Calculated properties

compound & space group & case & functional & remark & defect formation energy [eV] \\
\hline
TaNb3N4 & Amm2 & neutral Nb vacancy (site 3 of 3), 24-atom cell, from the pure elements & r²SCAN & - & 3.69 \\
monoclinic Pb6S2SeTe3 & #5 & neutral Se-on-S antisite defect (site 1 of 2), 36-atom cell, chemical potentials of the pure elements & HSE06 & doubtful: it includes the strain energy of another functional's geometry & -0.23 \\
Ag5BiTe6 & C2/m & neutral Te interstitial, 36-atom cell, from the pure elements & r²SCAN+SOC & doubtful: it includes the strain energy of another functional's geometry & 0.90 \\
Sc8C2O & C2/m & neutral C interstitial, 33-atom cell, from the pure elements & HSE06 & doubtful: it includes the strain energy of another functional's geometry & -2.45 \\
Zr4Au3In & P4/mmm & neutral Au interstitial, 32-atom cell, from the pure elements & vdW-DF2 & doubtful: it includes the strain energy of another functional's geometry & 4.19 \\
rhombohedral In7N2P2Sb3 & #160 & neutral In vacancy defect (site 1 of 7), 42-atom cell, chemical potentials of the pure elements & HSE06 & doubtful: it includes the strain energy of another functional's geometry & 0.45 \\
monoclinic In6P3AsSb2 & #6 & neutral P vacancy defect (site 3 of 3), 24-atom cell, chemical potentials of the pure elements & PBEsol & - & 1.94 \\
tetragonal Au12Ag3Zn & #123 & neutral Au vacancy defect (site 1 of 5), 32-atom cell, chemical potentials of the pure elements & SevenNet-l3i5 (machine-learned potential) & - & 0.56 \\